DFT results

- Si (P63/mmc), Sn on Si's site at the I3 (T2) stacking fault on (0001), charge 0, relative to its site in the bulk: PBEsol on rescaled r2SCAN geometries (VASP) (remark: not checked against measurements) segregation energy in a hexagonally stacked layer 1.2 Å from the fault centre 0.009 eV, segregation energy in a cubic-stacked layer 2.0 Å from the fault centre 0.045 eV